Simulation summary

pristine iridium (111) substrate, surface Ir atom (bonded to 9 Ir, and to C of the adsorbate; 0.1 Å above the adsorbate-free surface's top heavy atom; one of 2 alike) beside intact adsorbed benzene, coverage 0.98 × 10¹⁴ cm⁻² by PBEsol ΔSCF on r²SCAN+rVV10 geometries (remark: its lab check passed, but had no case like this) -> Ir 4f7/2 binding energy (referenced to the Fermi level, calibrated to one measured line) 60.42 eV, Ir 4f7/2 BE shift from the substrate signal -0.38 eV